Calculated properties

Crystal  Symmetry  Case  Functional  Result
orthorhombic AlB₂N₃  #36  -  r²SCAN  maximum first-shell bond length around boron 1.642 Å
orthorhombic CoB  #62  (001)-plane biaxial strain: +1.6%  r²SCAN  maximum first-shell bond length around boron 2.159 Å; ε⊥ (normal to the (001) plane) -1.280 %
orthorhombic In₂AlBAs₄  #38  P = 3 GPa  r²SCAN  maximum first-shell bond length around boron 2.281 Å; dilatation ΔV/V -3.821 %
orthorhombic RuB₂  -  (100)-plane biaxial strain: +1%  r²SCAN  maximum first-shell bond length around boron 1.890 Å; ε⊥ (normal to the (100) plane) -0.643 %